First-principles data

Al7BN8 (Cm), Ba on B's site, an ordered alloy / DD-RSH-CAM (remark: not converged with the cell's size; this method missed its lab check on levels) / emission width at 300 K (electron capture at charge 0) 0.66 eV